Calculated properties

DFT-PBE run on Au₂CuSn (P4mm, No. 99), (1 1 0) facet, 5.0 Å thick film finished: density of states within about 0.2 eV of the Fermi energy = 0.491 states/eV per atom
DFT-PBE run on AlTaO₄ (aluminium tantalate) (C2/m, No. 12), (0 0 1) facet, 12.4 Å thick film finished: surface energy per unit area = 0.73 J m-2